First-principles data

At the r2SCAN level, InGaAl₄P₂As₄ [No. 8] (+3% biaxial strain in (100), no Poisson relaxation) shows a lowest optical-branch frequency at the BZ center (negative for an imaginary mode) of 74.01 cm⁻¹, an ε_∞ (isotropic average) of 9.144 and a long-wavelength index of refraction (isotropic average) of 3.024.
At the PBEsol level, PbSn₅Se₆ [No. 12] ([001]–[010] shear strain: +1.2%) shows a lowest optical-branch frequency at the BZ center (negative for an imaginary mode) of 13.28 cm⁻¹.
Experimentally, unstrained C (diamond, Fd-3m) has a thermal conductivity of 19.5 W/(cm K) (300 K). According to r2SCAN, C [No. 227] ((110) in-plane biaxial strain of -1.2%) has a lowest optical-branch frequency at the BZ center (negative for an imaginary mode) of 1332 cm⁻¹, a κ_l,avg (300 K) of 2619 W m⁻¹ K⁻¹ and an average lattice thermal conductivity of the isotopically pure crystal at 300 K of 3710 W m⁻¹ K⁻¹.
According to r2SCAN, AgIn2AsS2 [I-4m2] (at 2 GPa) has a lowest optical-branch frequency at the BZ center (negative for an imaginary mode) of 31.69 cm⁻¹.
According to PBEsol, tetragonal YNbO₄ (-0.75% strain applied along the [001] axis) has a lowest optical-branch frequency at the BZ center (negative for an imaginary mode) of 104.8 cm⁻¹, an ε_∞ (isotropic average) of 4.882, a long-wavelength index of refraction (isotropic average) of 2.210 and a birefringence (n_e − n_o) of -0.069.
According to r2SCAN, Mg₂Cd₂SeTe₃ [No. 42] has a lowest optical-branch frequency at the BZ center (negative for an imaginary mode) of 45.91 cm⁻¹, a κ_l,avg (300 K) of 5.117 W m⁻¹ K⁻¹ and an average lattice thermal conductivity of the isotopically pure crystal at 300 K of 5.240 W m⁻¹ K⁻¹.
According to HSE06, Y3SbS2 [Immm] has a lowest optical-branch frequency at the BZ center (negative for an imaginary mode) of 71.69 cm⁻¹.
According to LDA, MgPbP₂ [No. 122] has a lowest optical-branch frequency at the BZ center (negative for an imaginary mode) of 56.19 cm⁻¹.
According to r2SCAN, Ag₃AsO₄ [No. 218] ((001) in-plane biaxial strain of +2%) has a lowest optical-branch frequency at the BZ center (negative for an imaginary mode) of -30.38 cm⁻¹.
According to HSE06, Cd₂Zn₃S₃Se₂ [No. 160] has a lowest optical-branch frequency at the BZ center (negative for an imaginary mode) of 30.79 cm⁻¹.
According to SevenNet-l3i5 (machine-learned potential), VNi [No. 11] has a lowest optical-branch frequency at the BZ center (negative for an imaginary mode) of 102.3 cm⁻¹.
At the PET-MAD-S 1.6 (machine-learned potential) level, Ca2Ir3Si [R-3m] shows a lowest optical-branch frequency at the BZ center (negative for an imaginary mode) of 68.11 cm⁻¹.
According to PBEsol, stannite Cu₂ZnSiTe₄ [No. 121] (-0.75% strain applied along the [110] axis) has a lowest optical-branch frequency at the BZ center (negative for an imaginary mode) of 52.02 cm⁻¹.
At the PBEsol level, TaRu₅Si₄ [No. 123] (P = 8 GPa) shows a lowest optical-branch frequency at the BZ center (negative for an imaginary mode) of 49.80 cm⁻¹.
According to PET-OMat-S (machine-learned potential), Lu4Se3S3 [Pmc21] has a lowest optical-branch frequency at the BZ center (negative for an imaginary mode) of 34.54 cm⁻¹.
At the MACE-MPA-0 (machine-learned potential) level, CaNi₂PdZn₂ [No. 164] shows a lowest optical-branch frequency at the BZ center (negative for an imaginary mode) of 84.08 cm⁻¹.
According to r2SCAN, RhPd₃Zn₄ [No. 123] has a lowest optical-branch frequency at the BZ center (negative for an imaginary mode) of 83.84 cm⁻¹.
At the PET-MAD-S 1.6 (machine-learned potential) level, SrLa₂S₂F₄ [No. 139] ((001) in-plane biaxial strain of -0.5%) shows a lowest optical-branch frequency at the BZ center (negative for an imaginary mode) of 68.98 cm⁻¹.
According to PET-OMAD-S+D3(BJ) (machine-learned potential), RbScPH [No. 186] has a lowest optical-branch frequency at the BZ center (negative for an imaginary mode) of 57.15 cm⁻¹.
At the SevenNet-l3i5 (machine-learned potential) level, PbCl₂ [No. 11] (+1.5% biaxial strain in (100), no Poisson relaxation) shows a lowest optical-branch frequency at the BZ center (negative for an imaginary mode) of 29.31 cm⁻¹.
At the rVV10 level, H₄SnP₂F₂ [No. 12] shows a lowest optical-branch frequency at the BZ center (negative for an imaginary mode) of 42.79 cm⁻¹.
According to MACE-MPA-0 (machine-learned potential), MnO [No. 186] (lattice parameters set to CdO values) has a lowest optical-branch frequency at the BZ center (negative for an imaginary mode) of 59.75 cm⁻¹.
According to PBEsol+D3(BJ), AgSnSb [No. 216] (+1.5% strain applied along the [001] axis) (remark: doubtful) has a lowest optical-branch frequency at the BZ center (negative for an imaginary mode) of 77.95 cm⁻¹.
At the LDA level, NiAs-type NbS shows a lowest optical-branch frequency at the BZ center (negative for an imaginary mode) of 154.4 cm⁻¹.